DFT results

PdIr (space group P-6m2) | PET-OMat-S (machine-learned potential) | bulk modulus B0: 239 GPa